Simulation summary

## amorphous SiO2 of ordinary density, built by bond switching, one Xe atom, at one cell's lowest site, centred 3.2 Å from the nearest atom of the undisturbed glass, closest contact Xe to O 3.27 Å, at rest
r²SCAN+rVV10 results
remark: the glass is a bond-switching model
Bader charge of Xe: 0.04 e
largest displacement of an atom of the glass: 0.09 Å
strain energy of the glass: 0.02 eV